{"formula": "chlorine-passivated silicon (110) surface", "case": "neutral Sn atom on Si's site, lateral cell area of 1.25 nm²", "xc": "r2SCAN+rVV10", "remark": "includes the strain of a crowded layer", "mean length of the Sn atom's bonds to the host (in the top atomic layer) [Å]": 2.54, "mean length of the Sn atom's bonds to the host (in the second atomic layer) [Å]": 2.54, "mean length of the Sn atom's bonds to the host (in the third atomic layer) [Å]": 2.54, "mean length of the Sn atom's bonds to the host (in the fourth atomic layer) [Å]": 2.54, "mean length of the Sn atom's bonds to the host (in the sixth atomic layer) [Å]": 2.53}
{"formula": "HfCl4 on the Si(100)-(2×1):Cl surface, one Cl on every dimer atom", "case": "coverage 0.85 × 10¹⁴ cm⁻², molecular state", "xc": "RPA+rSE@PBEsol//r2SCAN+rVV10", "remark": "not checked against measurements", "adsorption energy (negative if bound) [eV]": -0.34}
{"formula": "bulk solid phase of Al2O3", "sg": "R-3c", "case": "etch reaction 1/2 Al2O3(s) + 3 Hhfac(g) → Al(hfac)3(g) + 1.5 H2O(g)", "xc": "r2SCAN+rVV10", "overall reaction energy per atom removed [eV]": -0.64}
{"formula": "freestanding ZrO2 membrane with (010) faces and 6 cation layers, derived from the polar oIII polymorph (Pca2_1)", "case": "polar axis [001], H2O-covered surfaces (1 H2O/27 Å² each)", "xc": "r2SCAN on r2SCAN+rVV10 geometries", "remark": "the same calculation in r2SCAN+rVV10 missed its lab check", "surface energy (mean of both faces, relative to the crystal and free H2O at 0 K) [J/m2]": 0.8, "energy change from the bare film (per H2O taken up, negative if favorable) [eV]": -1.797}
{"formula": "monoclinic (P21/c) Hf0.5Zr0.5O2 with Mg on 3.12% of the cation sites and compensating vacancies on 1.56% of the O sites", "case": "clamped to the polar phase's (111) plane at +3% biaxial strain, in its own lowest orientation, one quasi-random Zr16Hf15MgO63 cell", "xc": "r2SCAN+rVV10", "density [g/cm³]": 7.889, "effective polar phonon frequency [cm-1]": 334}
{"formula": "ZrO2 in the polar orthorhombic Pca2_1 structure doped with Si at 6.25% of cation sites and containing uncompensated O vacancies at 3.12% of O sites", "case": "stress-free, single Zr30Si2O62 special quasirandom structure, collective polarization reversal through the Pbcm intermediate with oxygen crossing the cation planes", "xc": "HSE06 on r2SCAN+rVV10 geometries", "calculated band gap (at the transition state) [eV]": 1.9}
{"formula": "α-Si3N4", "sg": "#159", "case": "P(N), 6c site, 3 silicon neighbours, average distance 1.73 Å, chemical potentials fixed at the pure-element values", "xc": "rev-vdW-DF2 with HSE06 band edges", "remark": "not converged with the cell's size; not checked against measurements", "formation energy with Fermi level in mid gap [eV]": 4.79, "most stable charge with Fermi level in mid gap [e]": 0.00}
{"formula": "otherwise clean 2×1-reconstructed Ge(001) with the first atom's dimer partner replaced by one Sb atom", "case": "reaction Cl* + H* → HCl(g) (recombinative desorption) at neighbouring atoms of two dimers in one row (Ge-Cl and Ge-H), lateral cell area of 2.56 nm²", "xc": "rev-vdW-DF2//r2SCAN+rVV10", "remark": "not checked against measurements", "reaction energy (to the separated products) [eV]": 1.68}
{"formula": "amorphous HfO2 with 6.7 OH/nm²", "case": "reaction O-H* + Hf(NEtMe)4 → O-Hf(NEtMe)3* + HNEtMe (Hf(NEtMe)4 = tetrakis(ethylmethylamido)hafnium) at a full inhibitor layer of acetylacetone (enol) (bound by Hacac + OH* → C5H7O2* + H2O; 3.3 per nm²), lateral cell area 1.19 nm², under 10 Pa of gas", "xc": "transition-state theory on r2SCAN+rVV10", "remark": "not checked against measurements; a surface atom is drawn up, over an unknown barrier; an unconfirmed saddle; one patch of a glass that a learned potential made; with estimated vibrations", "log10 of the reverse rate constant in s⁻¹ (250 °C)": 5.6, "log10 of the reaction probability per collision (250 °C)": -23.2}
{"formula": "OH-terminated α-cristobalite SiO2(101), 4.9 single SiOH/nm²", "case": "reaction O-H* + BCl3 → O-BCl2* + HCl (first ligand exchange), lateral cell area of 1.63 nm²", "xc": "rev-vdW-DF2//r2SCAN+rVV10", "remark": "not checked against measurements", "adsorption energy before reaction (negative if bound) [eV]": -0.58, "reaction energy (from the separated reactants to the separated products, at the best site found) [eV]": -0.62}
{"formula": "reaction Ru(cymene)(tmm)(g) + 38 O3(g) → Ru(s) + 14 CO2(g) + 38 O2(g) + 10 H2O(g)", "case": "cymene: p-cymene, tmm: trimethylenemethane", "xc": "ωB97M(2) with measured sublimation enthalpies", "remark": "the same calculation in ωB97M-V missed its lab check", "reaction enthalpy at 298 K [eV]": -152.28}
{"formula": "oxygen vacancy near the Al2O3/Al0.25Ga0.75N(0001) interface", "case": "0.8 Å into the amorphous Al2O3 from interface 1, the Ga face, (0001), of Al0.25Ga0.75N against Al2O3, total charge 0, reaction: the O vacancy + H2 → 2 H on its cations", "xc": "HISS", "remark": "one path at one site in one model; an end point may not be fully relaxed; more than one step, with one saddle converged; not checked against measurements", "forward barrier [eV]": 0.74}